First-principles data

crystal; symmetry; system; functional; remark; electron affinity [eV]; observed
Ge2S3Se; -; 2D sheet; DFT-PBEsol; doubtful; 5.66; -
magnesium zinc telluride MgZn4Te5; R3m; (11-20) slab, t_film = 6.5 Å; DFT-PBEsol; -; 3.71; -
Bi2Sb2S3Te3; Cm; (010) slab, t_film = 4.1 Å; DFT-PBE; -; 3.23; -
Mo3S4Se2; Cm; sheet, 2 layers; PBE+D3(BJ); doubtful; 4.08; -
Hg3Zn2SeTe4; R3m; (11-20) slab, t_film = 4.4 Å; r2SCAN+D4; -; 3.44; -
2H-AgCoO2; -; (11-20) slab, t_film = 7.2 Å; HSEsol; -; 4.05; -
thortveitite-type Mg2As2O7; C2/m; (110) slab, t_film = 10.3 Å; HSE06@PBE; doubtful: the cells may differ in a second way, such as a distortion that only some of them made, so their differences needn't come from the stated change; 4.00; -
scandium aluminum nitride Sc5AlN6; C2/m; (100) slab, t_film = 6.7 Å; PW91; -; 2.84; -
chromium tantalum oxide CrTaO4; I41md; (110) slab, t_film = 4.6 Å; r2SCAN+rVV10; -; 4.75; -
In3P2Sb; P3m1; (11-20) surface, 6.6 Å film; DFT-HSE06; -; 4.25; -
CaZn2Sb2; -; (10-11) film, about 14 Å thick, with Cd for the outermost Zn; DFT-PBE; -; 3.51; -
SnGeTe2; Cm; (010) surface, 4.3 Å film; DFT-PBEsol; -; 3.96; -
Janus PtSSe; -; 2D sheet, 2-layer slab; PBE+D3(BJ); doubtful; 5.32; -
Si3GeSn2; Imm2; (100) slab, 8.2 Å thick hydrogen-passivated film; DFT-PBEsol; -; 3.64; -
Ag2ClBr; R-3m; (11-20) slab, t_film = 4.1 Å; DFT-PBE; -; 3.69; -
SnGe3S4Se4; -; sheet; RPBE+D3; doubtful; 5.35; -
indium aluminum selenide InAlSe2; -; 2D sheet; HSE06@PBE; doubtful; 4.10; -
HfZrS4; C2/m; sheet, 3 layers; PBE+D3(BJ); -; 5.33; -
lead tin sulfide Pb2SnS3; P21/m; (010) slab, t_film = 4.2 Å; TPSS; -; 3.06; -
In2SeS; Cm; sheet, 1 layer; PBE+D3; doubtful; 4.19; -
indium gallium selenide InGaSe2; -; 2D sheet; DFT-PBEsol; doubtful; 4.39; -
zinc-blende GaP; F-43m; (110) slab, t_film = 11.5 Å; PBE+D4; -; 4.20; electron affinity 3.45 eV (single crystal, (110) face, cleaved surface, approximate preliminary value, photoemission)
Ge4SSe3; -; 2D sheet; DFT-PBEsol; -; 3.39; -
3R-MoSe2; R3m; 2D sheet, 1 monolayer; r2SCAN+rVV10; -; 3.86; -